{"formula": "Mn2Rh3Sb", "sg": "No. 164", "case": "-3% biaxial strain in the (0001) plane", "xc": "DFT-PBEsol", "lattice parameter a [Å]": 4.211, "c [Å]": 5.517, "volumetric mass density [g cm⁻³]": 10.59, "nearest-neighbor distance averaged over all atoms [Å]": 2.593, "minimum distance from Mn to its nearest neighbors [Å]": 2.581, "maximum first-shell Mn–neighbour separation r_max [Å]": 3.080}